Simulation summary

- amorphous In-Ga oxide (In:Ga = 1:2), O atom (bonded to 3 Ga; 2.58 Å from the defect) at an O vacancy holding two H (charge 0; as two H on metals; the missing O was bonded to 2 Ga; nearest metals Ga at 1.7 Å, Ga at 1.9 Å, Ga at 2.6 Å, In at 3.4 Å and In at 3.5 Å): HSE06 on r2SCAN geometries (remark: such values missed their lab check; a learned potential made the glass; includes a lasting rearrangement of the glass) C_Q (e²qQ/h) of ¹⁷O 4.88 MHz
- non-crystalline In-Zn oxide of metal composition In:Zn = 1:2, O atom (bonded to 3 In and 1 Zn; 3.22 Å from the defect) at an O vacancy with two H 4.3 Å away (charge 0; as two H on metals; the missing O was bonded to 4 In; the metals nearest to the vacant site are In at 2.2 Å, In at 2.7 Å, In at 2.7 Å, In at 2.9 Å and Zn at 3.0 Å): r2SCAN (remark: such values missed their lab check; a learned potential made the glass; includes a lasting rearrangement of the glass) C_Q (e²qQ/h) of ¹⁷O 2.15 MHz, asymmetry parameter η of the electric field gradient tensor 0.14
- amorphous In-Ga-Zn-O (In:Ga:Zn = 1:4:1), O atom (bonded to 2 In, 1 Ga and 1 Zn; to 1 In, 1 Ga and 1 Zn without the defect; 3.95 Å from the defect) at interstitial H (charge -1; as H on metal; nearest metals Ga at 1.7 Å, Ga at 1.8 Å, Ga at 2.6 Å, Zn at 2.7 Å and In at 3.1 Å): HSE06 on r2SCAN geometries (remark: such values missed their lab check; a learned potential made the glass; usually not the lowest form at this charge) C_Q (e²qQ/h) of ¹⁷O 2.60 MHz
- amorphous In-Ga oxide (In:Ga = 1:5), O atom (bonded to 3 Ga; 2.37 Å from the defect) at interstitial H (charge -1; as H on metal; nearest metals Ga at 1.5 Å, Ga at 2.7 Å, Ga at 2.8 Å, Ga at 2.9 Å and Ga at 3.1 Å): LAK on r2SCAN geometries (remark: such values missed their lab check; a learned potential made the glass; usually not the lowest form at this charge) C_Q (e²qQ/h) of ¹⁷O 4.99 MHz
- amorphous In-Ga-Zn-O (In:Ga:Zn = 5:1:6), O atom (bonded to 2 In and 2 Zn; 2.91 Å from the defect) at interstitial H (charge +1; as a hydroxyl; nearest metals Ga at 2.4 Å, In at 2.6 Å, Zn at 2.9 Å, In at 3.1 Å and In at 3.2 Å): r2SCAN (remark: such values missed their lab check; a learned potential made the glass) C_Q (e²qQ/h) of ¹⁷O 3.88 MHz, asymmetry parameter η of the electric field gradient tensor 0.42
- amorphous In-Ga-Zn-O (In:Ga:Zn = 1:3:6), O atom (bonded to 2 In and 1 Ga; 1.69 Å from the defect) at interstitial H (charge -1; as a hydroxyl; nearest metals Ga at 2.5 Å, Zn at 2.7 Å, Ga at 2.8 Å, Zn at 2.9 Å and In at 2.9 Å): r2SCAN (remark: such values missed their lab check; a learned potential made the glass; metals trap two of the electrons, and in HSE06 such forms are almost never as stable as charge +1; includes a lasting rearrangement of the glass) C_Q (e²qQ/h) of ¹⁷O 3.50 MHz, asymmetry parameter η of the electric field gradient tensor 0.80
- non-crystalline Ga-Zn oxide of metal composition Ga:Zn = 2:1, O atom (bonded to 3 Ga; 3.51 Å from the defect) at an O vacancy holding one H (charge -1; as H on metal; the missing O was bonded to 2 Ga and 2 Zn; nearest metals Ga at 1.8 Å, Zn at 2.1 Å, Zn at 2.1 Å, Ga at 2.4 Å and Ga at 3.3 Å): r2SCAN (remark: such values missed their lab check; a learned potential made the glass; metals trap two of the electrons; includes a lasting rearrangement of the glass) C_Q (e²qQ/h) of ¹⁷O 6.33 MHz, asymmetry parameter η of the electric field gradient tensor 0.11
- non-crystalline In-Zn oxide of metal composition In:Zn = 2:1, O atom (bonded to 4 In; 2.93 Å from the defect) at an O vacancy (charge 0; the missing O was bonded to 3 In and 1 Zn; nearest metals In at 1.7 Å, In at 2.2 Å, Zn at 2.3 Å, In at 2.7 Å and Zn at 3.4 Å): HSE06 on r2SCAN geometries (remark: such values missed their lab check; a learned potential made the glass; it may ionize in a larger cell) C_Q (e²qQ/h) of ¹⁷O 3.49 MHz
- amorphous In-Ga-Zn-O (In:Ga:Zn = 3:2:1), O atom (bonded to 4 In; 3.01 Å from the defect) at interstitial H (charge +1; as a hydroxyl; nearest metals In at 2.3 Å, In at 2.5 Å, In at 2.6 Å, Zn at 2.7 Å and In at 2.8 Å): r2SCAN (remark: such values missed their lab check; a learned potential made the glass) C_Q (e²qQ/h) of ¹⁷O -1.52 MHz, asymmetry parameter η of the electric field gradient tensor 0.16
- non-crystalline Ga-Zn oxide of metal composition Ga:Zn = 1:1, O atom (bonded to 1 Ga and 3 Zn; 3.17 Å from the defect) at an O vacancy (charge +2; the missing O was bonded to 2 Ga and 1 Zn; nearest metals Zn at 1.5 Å, Ga at 2.1 Å, Ga at 2.9 Å, Zn at 3.1 Å and Ga at 3.3 Å): HSE06 on r2SCAN geometries (remark: such values missed their lab check; a learned potential made the glass; includes a lasting rearrangement of the glass) C_Q (e²qQ/h) of ¹⁷O 3.16 MHz
- Ga$_2$O$_3$ with an amorphous structure, O atom (bonded to 3 Ga; 2.91 Å from the defect) (the higher in coupling of 2 such) at interstitial H (charge -1; as H on metal; nearest metals Ga at 1.5 Å, Ga at 2.5 Å, Ga at 2.8 Å, Ga at 3.2 Å and Ga at 3.4 Å): LAK on r2SCAN geometries (remark: such values missed their lab check; a learned potential made the glass; usually not the lowest form at this charge) C_Q (e²qQ/h) of ¹⁷O 5.19 MHz
- amorphous In-Ga-Zn-O (In:Ga:Zn = 2:3:1), O atom (bonded to 1 In and 2 Ga; 2.98 Å from the defect) at interstitial H (charge -1; as H on metal; nearest metals Ga at 1.7 Å, In at 1.9 Å, Ga at 2.8 Å, Ga at 3.0 Å and Ga at 3.0 Å): r2SCAN (remark: such values missed their lab check; a learned potential made the glass; usually not the lowest form at this charge; the sign means little, as η is near 1) C_Q (e²qQ/h) of ¹⁷O -3.41 MHz, asymmetry parameter η of the electric field gradient tensor 0.96
- amorphous In-Ga-Zn-O (In:Ga:Zn = 3:1:1), O atom (bonded to 3 In; 1.88 Å from the defect) at interstitial H (charge +1; as a hydroxyl; nearest metals In at 2.4 Å, Zn at 2.5 Å, Zn at 2.6 Å, In at 2.6 Å and In at 2.6 Å): LAK on r2SCAN geometries (remark: such values missed their lab check; a learned potential made the glass) C_Q (e²qQ/h) of ¹⁷O 5.12 MHz
- amorphous InGaZnO4 (cooled at 3 K/ps), O atom (bonded to 1 In and 2 Ga; 2.95 Å from the defect) at an O vacancy (charge +2; the missing O was bonded to 2 In and 1 Ga; nearest metals Ga at 2.3 Å, In at 2.5 Å, Zn at 2.6 Å, In at 2.9 Å and Zn at 3.2 Å): LAK on r2SCAN geometries (remark: such values missed their lab check; a learned potential made the glass; includes a lasting rearrangement of the glass) C_Q (e²qQ/h) of ¹⁷O 4.66 MHz
- non-crystalline In-Ga oxide of metal composition In:Ga = 2:1, O atom (bonded to 4 In at 2.15 to 2.34 Å), undefected host, quenched structure no. 7: r2SCAN with semicore states (remark: such values missed their lab check; a learned potential made the glass) C_Q (e²qQ/h) of ¹⁷O 1.57 MHz
- non-crystalline Ga-Zn oxide of metal composition Ga:Zn = 1:5, O atom (bonded to 1 Ga and 2 Zn; 2.99 Å from the defect) at interstitial H (charge -1; as H on metal; nearest metals Zn at 1.7 Å, Zn at 1.8 Å, Zn at 2.9 Å, Zn at 3.0 Å and Ga at 3.1 Å): r2SCAN (remark: such values missed their lab check; a learned potential made the glass; usually not the lowest form at this charge) C_Q (e²qQ/h) of ¹⁷O 4.57 MHz, asymmetry parameter η of the electric field gradient tensor 0.76